Calculated properties

- c-In2O3, substitutional Mg impurity at the In site complexed with a substitutional Zn impurity at the In site, charge 0, on the In site with 6 O at 2.13 to 2.23 Å, atom: Mg with 6 O at 2.04 to 2.12 Å, part of the defect: r²SCAN ground-state partial charge on magnesium from Bader analysis 1.69 e
- P substituting for In near the interface of Al2O3 with In-terminated InP(001), 0.4 Å deep in InP, measured from interface 1 (upper cation-terminated (001) face of InP against Al2O3), 3 O + 2 P neighbours: HSE06 (remark: one site in one model; a charge may be bound only by the small cell) total spin magnetisation in charge state 0 0.00 μ_B, distance from the P atom to its nearest bonded neighbor, O, in the 0 charge state 1.545 angstrom, intrinsic atomic orbital (IAO) partial charge of P in charge state 0 1.07 e